Calculated properties

hydroxylated α-cristobalite SiO2(101) (single silanols, 4.9 OH/nm²), band of the O-H stretch of weakly hydrogen-bonded OH bonded to Si (4 modes per cell) at the reacting site before the step O-H* + MoOCl4 → O-MoOCl3* + HCl, 1.6 nm² cell | rev-vdW-DF2 (remark: such values missed their lab check in r2SCAN+rVV10) | intensity-weighted harmonic frequency ΣI_iω_i/ΣI_i: 3538 1/cm
Si (silicon), N_{i}-S_{Si}, charge +1, Cs symmetry, local vibrational mode: the 3rd highest of 3, mostly of atoms other than the defect's N and S | PBEsol at r²SCAN's lattice | harmonic frequency calculated in the 64-atom host supercell with one k-point: 580 1/cm
monoclinic hafnium oxide in No. 14, S_{O}-C_{O}, charge +1, at a 3-fold site of O, C1 symmetry, local vibrational mode: the only one, shared by the defect's C and S | RPBE at r²SCAN's lattice (remark: its lab check passed, but had no case like this; may lie within the host's longitudinal optical band) | harmonic wavenumber: 841 1/cm
amorphous Si3N4 with 4.3 NH2/nm² and 4.3 NH/nm², band of the symmetric N-H stretch of weakly hydrogen-bonded NH2 bonded to Si (one mode per cell), 1.2 nm² cell | DFT-PBEsol (remark: such values missed their lab check in r2SCAN+rVV10; one small patch, and a learned potential made the glass) | harmonic wavenumber: 3313 1/cm
clean AlN(10-10), band of the scissor of NH2 bonded to Al and N (one mode per cell) at the reacting site after the step N2H4(g) → N2H3* + H* (at two bonded surface atoms (bare Al and bare N)), 1.2 nm² cell | DFT-PBEsol (remark: the product may have lower forms) | harmonic wavenumber: 1572 1/cm
hydroxylated α-Al2O3(0001) slab bearing 15.3 bridging OH per square nanometer of surface, band of the O-H stretch of OH bonded to two Al (the lower in wavenumber of 2 such; 2 modes per cell) at the reacting site before the step O-H* + Hf(MeCp)2Me(OMe) → O-Hf(MeCp)2(OMe)* + CH4, 1.4 nm² cell | rev-vdW-DF2 (remark: such values missed their lab check in r2SCAN+rVV10) | intensity-weighted harmonic frequency ΣI_iω_i/ΣI_i: 3672 1/cm